Computed values

compound  symmetry  theory  result
SrGa4Sn2  C2/c  DFT-r2SCAN  resistivity times mean free path along worst axis 58.0 ×10⁻¹⁶ Ω m²
Ba3Pt2Zn4  C2/m  DFT-r2SCAN  elastic constant (C46) 3.2 GPa
1T-Ta2CS2  -  r²SCAN+rVV10  plasma frequency 4.17 eV; rms Fermi velocity 6.45 ×10⁵ m/s; resistivity times mean free path 19.7 ×10⁻¹⁶ Ω m²; lowest plasma frequency 1.03 eV; highest plasma frequency 5.05 eV; resistivity times mean free path along best axis 13.5 ×10⁻¹⁶ Ω m²
FrMgAlF6  Imma  DFT-r2SCAN  volume 14.3 Å³/atom
TlTi2(PO4)3  R-3c  DFT-r2SCAN  electron mass (in the ab plane) 12 m_e; electron mass (along c) 8.4 m_e
Tl9ThTe6  I4/m  r²SCAN+rVV10  states at Fermi level with spin-orbit coupling 0.41 per eV per atom
K4Mn3F12  I41/amd  r²SCAN+U  field gradient Vzz (K) -0.60 ×10²¹ V/m²; field gradient's asymmetry (K) 0.19; quadrupole coupling size (K) 0.882 MHz; highest NQR line (K) 0.443 MHz
Sc5Pd2  Ibam  DFT-r2SCAN  formation energy -0.52 eV/atom
Ca4GeSi  R-3m  DFT-r2SCAN  energy above hull 0.0 meV/atom; cohesive energy 3.45 eV/atom; density 2.35 g/cm³
MgPd4PtAs  P4/mmm  DFT-r2SCAN  states at the Fermi level 0.26 per eV per atom
Na5LiMn2(CO3)2(PO4)2  Pm  r²SCAN+U  electron effective mass 0.59 m_e
Zn2NiTa2O8  C2/c  r²SCAN+U  magnetisation 0.16 T
BaS  P63/mmc  r²SCAN+rVV10  electron mass (in the ab plane) 0.73 m_e; electron mass (along c) 0.43 m_e
SrPtZn2  Cmcm  DFT-r2SCAN  nearest neighbours (Pt–Zn) 2.58 Å; nearest neighbours (Sr–Pt) 3.06 Å
RbNpH2Cl8  P-1  r²SCAN+rVV10  electron mass (along [1−10]) 3.8 m_e
HfZr5Zn6  Cmmm  DFT-r2SCAN  shear modulus 52.9 GPa; Young's modulus 138 GPa; Poisson ratio 0.30; density 7.80 g/cm³; hydrostatic bulk modulus 116 GPa; universal anisotropy index 1.3